First-principles data

Formula; Case; Method; Remark; Result
amorphous In-Ga oxide (In:Ga = 2:1); In atom (bonded to 6 O at 2.06 to 2.39 Å), defect-free, quenched sample 7; r2SCAN with semicore states; "such values missed their lab check, which had only other elements; a learned potential made the glass; the sign means little, as η is near 1"; quadrupole coupling constant C_Q of ¹¹⁵In -286 MHz
amorphous In₂O₃; In atom (bonded to 6 O at 2.14 to 2.27 Å), pristine structure from quench run 7; LAK on r2SCAN geometries; "such values missed their lab check, which had only other elements; a learned potential made the glass"; quadrupole coupling constant C_Q of ¹¹⁵In 119 MHz
amorphous In-Ga-Zn oxide (In:Ga:Zn = 3:2:1); "In atom (bonded to 5 O and 1 H; to 6 O without the defect; 1.97 Å from the defect) at an O vacancy holding one H (charge +1; as H on metal; the missing O was bonded to 2 In and 1 Ga; nearest metals In at 1.9 Å, In at 2.1 Å, Ga at 2.7 Å, Ga at 3.1 Å and Ga at 3.4 Å)"; DFT-r2SCAN; "such values missed their lab check, which had only other elements; a learned potential made the glass"; "quadrupole coupling constant C_Q of ¹¹⁵In 132 MHz; EFG asymmetry parameter η 0.54"
amorphous In-Ga oxide (In:Ga = 3:1); "In atom (bonded to 5 O; 3.58 Å from the defect) at interstitial H (charge +1; as a hydroxyl; nearest metals Ga at 2.5 Å, In at 2.5 Å, Ga at 2.7 Å, In at 2.7 Å and Ga at 3.0 Å)"; HSE06 on r2SCAN geometries; "such values missed their lab check, which had only other elements; a learned potential made the glass; includes a lasting rearrangement of the glass"; quadrupole coupling constant C_Q of ¹¹⁵In 290 MHz
amorphous In-Ga-Zn-O (In:Ga:Zn = 3:1:1); "In atom (bonded to 6 O; 3.57 Å from the defect) at interstitial H (charge -1; as H on metal; nearest metals Zn at 1.6 Å, Ga at 1.8 Å, In at 3.1 Å, In at 3.3 Å and In at 3.3 Å)"; LAK on r2SCAN geometries; "such values missed their lab check, which had only other elements; a learned potential made the glass; usually not the lowest form at this charge"; quadrupole coupling constant C_Q of ¹¹⁵In -131 MHz
In-Zn-O in the amorphous phase (In:Zn at. ratio 5:1); "In atom (bonded to 5 O; 2.44 Å from the defect) at interstitial H (charge +1; as a hydroxyl; nearest metals In at 2.4 Å, In at 2.6 Å, Zn at 2.8 Å, In at 2.8 Å and In at 2.8 Å)"; DFT-r2SCAN; "such values missed their lab check, which had only other elements; a learned potential made the glass"; "quadrupole coupling constant C_Q of ¹¹⁵In 199 MHz; EFG asymmetry parameter η 0.31"
In-Zn-O in the amorphous phase (In:Zn at. ratio 2:1); In atom (bonded to 6 O at 2.14 to 2.25 Å), pristine structure from quench run 7; r2SCAN with semicore states; "such values missed their lab check, which had only other elements; a learned potential made the glass"; quadrupole coupling constant C_Q of ¹¹⁵In 169 MHz
amorphous In-Ga-Zn-O (In:Ga:Zn = 10:1:1); "In atom (bonded to 6 O; 3.27 Å from the defect) at interstitial H (charge -1; as a hydroxyl; nearest metals In at 2.7 Å, In at 2.8 Å, Zn at 2.9 Å, In at 3.2 Å and In at 3.3 Å)"; DFT-r2SCAN; "such values missed their lab check, which had only other elements; a learned potential made the glass; it may ionize in a larger cell; metals trap two of the electrons, and in HSE06 such forms are almost never as stable as charge +1"; "quadrupole coupling constant C_Q of ¹¹⁵In 236 MHz; EFG asymmetry parameter η 0.47"